Calculated properties

| Crystal | Space group | System | Method | Remark | Result |
|---|---|---|---|---|---|
| reaction Ti(N(CH3)2)2Cl2* → Ti(N(CH3)2)2Cl* + Cl* on Al-terminated γ-TiAl(110) precovered with 7.3 Cl per nm² | - | 1.37 nm² cell | r²SCAN+rVV10//rev-vdW-DF2 | the same calculation in rev-vdW-DF2 missed its lab check on clean surfaces' barriers; the layer has a lower arrangement that the search missed; the saddle has no imaginary mode on a rigid slab; the surface itself rearranges; counts from the reactant's rearranged layer; the top may be too high, as its layer is in a higher form than the reactant's; the search may have missed a lower arrangement of the layer; may include a further rebuilding of the surface; the layer is metastable; the slab's lower magnetic state isn't used; it binds differently on the clean surface | difference in gas-referenced transition-state energy between the covered and clean surfaces (covered − clean) 1.36 eV |
| Si(001)-2x1 with a chemisorbed H layer | - | band of the twist of BH2 bonded to Ge and Si (mixed with the Ge-B stretch of BH2 bonded to Ge and Si; one mode per cell) at the reacting site after the step BH3(g) + H* → BH2* + H2(g) (at a surface Ge atom next to Si), 2.4 nm² cell | r²SCAN+rVV10 | the product may have lower forms | ω$_{harm}$ 588 cm⁻¹ |
| reaction 5 MoH2Cp2(g) + Si3H8(g) → Mo5Si3(s) + 10 CpH(g) + 4 H2(g) | - | - | optB88-vdW//rev-vdW-DF2 | this method missed its lab check, putting depositions too far uphill | electronic energy of reaction -2.36 eV; ΔG$_{rxn}$ (200 °C, each gas at 1 bar) -7.78 eV; ΔG$_{rxn}$ (300 °C, each gas at 1 bar) -8.95 eV; ΔG$_{rxn}$ (400 °C, each gas at 1 bar) -10.09 eV |
| V$_2$AlC | P6$_3$/mmc | vacancy-mediated Li diffusion, on Al's site, paired with a vacancy of Al | optB86b-vdW on r²SCAN geometries | the same calculation in r2SCAN missed its lab check; diffusion in real samples may be far faster | activation energy for diffusion including the vacancy formation energy relative to bulk aluminum 3.79 eV |
| low-density a-InGaZnO$_4$ (ρ = 5.24 g/cm³) | - | O atom (bonded to 1 In, 1 Ga and 1 Zn; to 1 In, 1 Ga and 2 Zn without the defect; 2.75 Å from the defect) at an O vacancy with one H 3.1 Å away (charge -1; as H on metal; the missing O was bonded to 1 In, 2 Ga and 1 Zn; the metals nearest to the vacant site are Zn at 1.6 Å, In at 2.0 Å, Ga at 2.3 Å, In at 3.2 Å and Ga at 3.4 Å) | r2SCAN meta-GGA | not checked against measurements; a learned potential made the glass; it may ionize in a larger cell; metals trap two of the electrons, and in HSE06 such forms are almost never as stable as charge +1; without the cell's charged background, about 0.2 eV higher per unit of positive charge; with the core hole its sign may differ | initial-state contribution to the O 1s binding energy shift from the average over O atoms in the defect-free film -0.22 eV; initial-state O 1s core-level binding energy shift relative to the same atom in the defect-free structure -0.53 eV |
| the gas-phase addition CrO2Cl2 + HI → CrO(OH)Cl2I | - | - | PW6B95-D3(BJ) on a saddle from the learned potential OrbMol-v2 | not checked against measurements; DFT didn't confirm this saddle | E$_{el}$(TS) − ΣE_el(isolated reactants) for the singlet path 4.7 kJ mol⁻¹ |
| NbC | Fm-3m | Cl bound to the C vacancy, Cl next to 6 Nb and 12 C | r²SCAN+rVV10 on rescaled r²SCAN geometries | not checked against measurements; the small cell strains the interstitial, raising its energy | interstitial Cl–vacancy binding energy without zero-point correction (positive = attractive) 5.05 eV; energy released when the vacancy captures an interstitial Cl atom (positive if exothermic, with r²SCAN zero-point correction) 5.05 eV |
| hydroxylated monoclinic ZrO2(-111), with 4.5 bridging OH per nm² | - | C atom (in C4H11N2Zr; bonded to 3 H and N; one of 3 alike) of the adsorbed product of the step O-Zr(NMe2)3* → O-Zr(NMe2)(NMeCH2)* + HNMe2 (earlier: Zr(NMe2)4 binds at O-H and loses NMe2 as HNMe2), coverage 0.75 per nm² | PBEsol ΔSCF on r²SCAN+rVV10 geometries | its lab check passed, but had no case like this; the product may have lower forms | C 1s binding energy (referenced to the vacuum level of the adsorbate-free surface, calibrated to one measured line) 290.05 eV |
| the reaction Rh(CH2CHCHCH2)(Cp)* → Rh(CH2CHCCH2)(Cp)* + H* on Rh(211) precovered with 7.9 NH per nm² | - | 1.78 nm² cell | RPBE//rev-vdW-DF2 | - | transition-state energy referenced to the vapor-phase reactant 2.70 eV |
| zinc-blende GaAs | F-43m | interstitial Fe, net spin 4 μB at charge +2 and 3 μB at charge +1, in a metastable form at charge +2 | DD-r²SCAN | one charge would lose its carrier to a band; such values missed their lab check | free-to-bound emission linewidth at 0 K (electron capture in charge state +2) 0.11 eV |
| dehydrated amorphous SiO$_2$ with strained, exposed Si sites and 1.4 free OH/nm² | - | C atom (bonded to 3 H and C; one of 3 alike) of intact adsorbed tBuCOOH, coverage 0.69 per nm² | r²SCAN ΔSCF on r²SCAN+rVV10 geometries | not checked against measurements; one small patch, and a learned potential made the glass; the surface is metastable, as it has a lower form; at best metastable, as a reacted form is lower | core-level C 1s binding-energy shift (relative to C bonded to 3 H and C in gaseous tBuCOOH, a mean over 3 such atoms) 0.60 eV; initial-state part of the C 1s shift (relative to C bonded to 3 H and C in gaseous tBuCOOH, a mean over 3 such atoms) 1.11 eV; final-state (screening) part of the C 1s shift (relative to C bonded to 3 H and C in gaseous tBuCOOH, a mean over 3 such atoms) -0.51 eV |
| otherwise H-covered diamond(111) | - | reaction H(g) + SiH3* → SiH2* + H2(g) (abstraction by a radical) at a surface C atom, a neighbouring C bears H, 0.88 nm² cell | r²SCAN+rVV10 | - | Bader net atomic charge on the reacting Si atom, transition state 2.73 e |
| unsupported (0001) nanosheet of 6 cation layers taken from the wurtzite polymorph of GaN (P6_3mc) | - | 2×2 cell, with 3 × (OH⁻ added on the positive face and H⁺ added on the negative face) per 35 Å² cell | r²SCAN on r²SCAN+rVV10 geometries | not checked against measurements; sensitive to the arrangement of H | vacuum level difference between the polar faces (positive minus negative) 0.88 eV |
| ferroelectric Pca2_1 Hf$_{0.5}$Zr$_{0.5}$O$_2$(001) film sandwiched between Mo(110) electrodes under short-circuit conditions | - | 8 cation planes thick, ordered alloy, bcc Mo strained to fit the film, abrupt single-domain model, polarization counted from cubic fluorite, with Nb in place of all the outermost cations and 1/2 O added for each outermost cation at its top interface, at the bottom electrode | LDA on r²SCAN+rVV10 geometries | the same calculation in r2SCAN+rVV10 missed its lab check; includes any change in the interface's bonding | ΔΦ$_B$ for electrons (P away from electrode − P toward electrode) 0.10 eV |
| SiO$_2$ on Si$_{0.5}$Ge$_{0.5}$(001) with the in-plane lattice parameter of the Si$_{0.5}$Ge$_{0.5}$ fixed to that of Si | - | Si dangling bond (backed by two Si and one Ge, a centre of the Pb family) near the interface, 0.9 Å into the Si0.5Ge0.5 from interface 1, total charge 0, reaction: Si-H + H2O → Si-OH + H2 | HISS | one path at one site in one model; not checked against measurements | energy of the transition state with respect to a lone neutral passivated site and a free H$_2$O molecule 1.75 eV; energy of the final state with respect to the neutral passivated site alone and a free H$_2$O molecule -0.27 eV |
| Si$_3$Ge:Te (P-4m2, [Te] = 3.8×10²⁰ cm⁻³, 1.04% of Si sites) | - | ordered alloy, periodic array of neutral dopants, site beside 2 Si and 2 Ge, at the undoped r2SCAN lattice, site symmetry mm2, no spin-orbit coupling | r2SCAN meta-GGA | the same calculation in HSE06 missed its lab check; another form is close in energy, and other methods may prefer it | calculated electron-induced band gap change in the pristine host (jellium model, equal carrier density) -0.002 eV |
| Ge(100)-(2×1):H,OH with one of each on every dimer and all OH along the same edge of the row | - | surface O atom (bonded to H and Ge, and to Al of the adsorbate; level with the adsorbate-free surface's top heavy atom) beside the adsorbed product of the step O-H* + AlMe3 → O-AlMe2* + CH4, coverage 0.78 per nm² | HSE06 ΔSCF on r²SCAN+rVV10 geometries | its lab check passed, but had no case like this; the product may have lower forms | O 1s binding energy (referenced to the vacuum level of the adsorbate-free surface, calibrated to one measured line) 537.23 eV |
| tin–oxygen bond rupture by the combined action of HF and H$_3$O⁺ in water for the Sn(OH)$_3$–OSi(OH)$_3$ cluster representing tin silicate | - | 3 further explicit waters, etchant at 1 mol/L, its parts already together, a path on which the metal first binds the new group | ωB97M-V/C-PCM//B3LYP-D4 | this method missed its lab check; includes the metal's uptake of water; the metal may hold too few waters; forms with a further bridge, which can be much lower, were left out | G(TS3, Sn-O breaking) − ΣG(isolated reactants) at 25 °C -46.8 kJ mol⁻¹ |
| GaEt3 adsorbed on bare AlN(10-10) | - | coverage 1.08 per nm², intact | r²SCAN+rVV10 | at best metastable, as a reacted form is lower in r2SCAN+rVV10 | shortest C-Al bond length between adsorbate and surface 2.14 Å; shortest Ga-N bond length between adsorbate and surface 1.97 Å; largest-magnitude change in Ga-C bond length on adsorption (signed) 0.340 Å; largest-magnitude change in C-H bond length on adsorption (signed) 0.026 Å; largest-magnitude change in C-C bond length on adsorption (signed) 0.016 Å |
| aqueous reaction with reactants HF and Cd(OH)(SeH)(H$_2$O)$_2$ and products CdF(OH)(H$_2$O)$_2$ and SeH$_2$ | - | undissociated molecules at 1 mol/L in pure water, no explicit solvent | DLPNO-CCSD(T)/CBS//B3LYP-D4 plus ωB97M-V/SMD solvation | checked against only a few measurements; the continuum hydrates HF too weakly | free-energy change ΔG from reactants to products at 25 °C 45.9 kJ mol⁻¹ |
| F on O's site in amorphous In-Ga oxide (In:Ga = 1:5) | - | mean over sites | DD-PBE0 + transition-state theory with r²SCAN prefactors | a learned potential made the glass; not checked against measurements; a lower hop is often missed; one hop doesn't show how mobile it is | log10(rate/s⁻¹) of the lowest-barrier F hop to a new site, q = +1, T = 100 °C -6.3; log10(rate/s⁻¹) of the lowest-barrier F hop to a new site, q = +1, T = 250 °C -0.8; log10(rate/s⁻¹) of the lowest-barrier F hop to a new site, q = +1, T = 400 °C 2.3 |
| 4H-SiC | P63mc | Mn on C's site, 4H polytype, quasi-cubic (k) C site, charge +1, 2 unpaired electrons, Mn relaxed off the site, like an interstitial beside a vacancy, no free-carrier scattering, 1e20 defects/cm³ | PBEsol (partly with r²SCAN force constants) + T-matrix and Boltzmann transport | the same calculation in r2SCAN missed its lab check on dopants that give free carriers; the defect's scattering is probably a little low; leaves out scattering by the defect's spin or reorientation; from a small supercell, whose images affect the defect strongly | lattice thermal conductivity perpendicular to the c axis at room temperature 146 W/(m·K); lattice thermal conductivity along the c axis at room temperature 134 W/(m·K) |
| amorphous In-Ga-Zn-O (In:Ga:Zn = 5:1:6) | - | Zn atom (neighbours O at 1.90, 1.95, 1.99 and 2.09 Å; nearest metal Zn at 2.89 Å; 2.65 Å from the defect) at interstitial H (charge +1; as a hydroxyl; nearest metals Zn at 2.5 Å, Zn at 2.5 Å, Zn at 2.5 Å, Zn at 2.6 Å and Zn at 2.8 Å) | HSE06 on r²SCAN geometries | such values missed their lab check; a learned potential made the glass; includes a lasting rearrangement of the glass | ⁶⁷Zn NQCC (C_Q) 22.9 MHz; asymmetry parameter η of the electric field gradient tensor 0.64 |
| β-Ga$_2$O$_3$ | C2/m | Si$_\text{Ga}$–Li$_\text{Ga}$ center, charge -1, at a 4-fold site of Ga and a 6-fold site of Ga, C1 symmetry, local vibrational mode: the 3rd highest of 4, mainly a stretch of O-Si | RPBE at r²SCAN's lattice | its lab check passed, but had no case like this | harmonic vibrational wavenumber 848 cm⁻¹ |
| clean In$_{0.5}$Ga$_{0.5}$As(110) | - | surface Ga atom (bonded to 3 As, and to N of the adsorbate; 0.6 Å below the adsorbate-free surface's top heavy atom) beside intact adsorbed NH3, coverage 0.69 per nm² | r²SCAN ΔSCF on r²SCAN+rVV10 geometries | its lab check passed, but had no case like this; the alloy is an ordered stand-in | Ga 2p3/2 relative binding energy (substrate line set to zero) 0.04 eV; initial-state contribution to the Ga 2p3/2 core-level shift relative to the substrate peak -0.26 eV; relaxation contribution to the Ga 2p3/2 chemical shift with respect to the substrate peak 0.30 eV |
| amorphous In-Ga-Zn-O (In:Ga:Zn = 3:2:1) | - | O atom (bonded to 2 In and 1 Ga; 3.94 Å from the defect) at an O vacancy holding two H (charge 0; as two H on metals; the missing O was bonded to 3 In and 1 Ga; nearest metals In at 2.1 Å, Ga at 2.2 Å, In at 2.4 Å, In at 2.4 Å and Ga at 3.7 Å) | r2SCAN meta-GGA | not checked against measurements; a learned potential made the glass; with the core hole its sign may differ | initial-state contribution to the O 1s binding energy shift from the average over O atoms in the defect-free film -0.14 eV; initial-state O 1s core-level binding energy shift relative to the same atom in the defect-free structure -0.04 eV |
| amorphous gallium zinc oxide with an atomic Ga:Zn ratio of 1:1 | - | 11 non-hydroxyl O atoms (those within 4 Å of the defect) at interstitial H (charge +1; as a hydroxyl; nearest metals Ga at 2.4 Å, Ga at 2.5 Å, Ga at 2.6 Å, Zn at 2.9 Å and Zn at 3.1 Å) | r2SCAN meta-GGA | not checked against measurements; a learned potential made the glass; includes a lasting rearrangement of the glass; without the cell's charged background, about 0.2 eV higher per unit of positive charge | mean O 1s ΔBE (initial state, same atoms, defective minus defect-free) -0.03 eV |
| N at the O site near the GaN(0001) interface with Al$_2$O$_3$ on top | - | 0.8 Å into the amorphous Al2O3 from interface 1, the Ga face, (0001), of GaN against Al2O3, at a site bonded to 2 Al + 1 Ga, Fermi level at the VBM of GaN, against N2 molecules and O2 molecules | HISS | one site in one model; not checked against measurements | defect formation energy in charge state +1 3.98 eV; defect formation energy in charge state 0 5.10 eV; defect formation energy in charge state -1 6.94 eV |
| ScAl | Pm-3m | Cd$_\text{Al}$ | RPBE on r²SCAN geometries | not checked against measurements | defect formation energy of dissolved Cd, chemical potentials fixed by bulk Cd and bulk Al 0.37 eV |
| reaction ZrCp2Cl2* + SiCl3* → ZrCp2Cl* + SiCl4* on Si-terminated ZrSi2(021) (axes c < a < b) | - | - | harmonic transition-state theory on r²SCAN+rVV10//rev-vdW-DF2 | the same calculation in rev-vdW-DF2 missed its lab check on barriers; a lower minimum than the products' lies just after the saddle | log10 of the site-normalized backward rate constant in s⁻¹ at unit coverages, 300 °C 12.7 |
| CH$_3$CH$_2$CH$_3$* → CH$_3$CH$_2$CH$_2$* + H*, Al/Cu-terminated θ-CuAl$_2$(101) | - | - | RPBE//rev-vdW-DF2 | the reactant is unbound in this method, so this means little | activation energy from the adsorbed reactant 1.86 eV |
| cluster of 6 Mn atoms on pristine, unpassivated wurtzite ZnO(10-10) | - | lowest form found, unreacted with the surface | r²SCAN+rVV10 | this method missed its lab check; the intact adatom is only metastable; a larger cell may hold a lower, longer shape | binding energy per atom relative to isolated adatoms (positive = bound) 0.22 eV; binding energy of one atom to the rest of the adsorbed cluster, relative to an isolated adatom (positive if bound) 0.19 eV |